Computed values

r2SCAN predicts that the (001) surface plane of lutetium nitride (Fm-3m) (14.3-Å-thick slab) (remark: doubtful: it includes the strain energy of another functional's geometry) has a surface energy of 1.35 J/m2.
PBE gives a neutral O vacancy in Na5CoSO2 (P4/mmm) (36-atom simulation cell, with respect to the elemental phases) a defect formation energy of 5.65 eV.
LDA predicts that the neutral N<sub>i</sub> defect in Ga<sub>2</sub>La (P6/mmm) (supercell size: 24 atoms, chemical potential limit: Ga-rich) (remark: doubtful: it includes the strain energy of another functional's geometry) has a defect formation energy of -1.22 eV.
PBE+D3 gives the (010) surface plane of beta-bismuth trifluoride (3.6-Å-thick slab) (remark: doubtful: it includes the strain energy of another functional's geometry) a surface energy of 0.45 J/m2.
PET-OMAD-S (machine-learned potential) gives a neutral Ge-on-Si antisite (site 2 of 3) in GeSi7 (R3) (32-atom cell, Si-rich) a defect formation energy of -0.93 eV.
MEAM (force field) gives the (110) surface plane of fcc cobalt (7.5-Å-thick slab) a surface energy of 2.25 J/m2. Experiment gives Co (Fm-3m) a mean surface energy of 1.95 J/m² (solid at melting point).
PBEsol predicts that the (11-20) surface of Pb5Se4Te (R-3m) (6.5 Å film) has a surface energy of 0.56 J/m2.
rVV10 gives an atomically thin sheet of NiO<sub>8</sub>ICl (R3) (thickness 1 layer) a net moment of 0.18 μB/atom.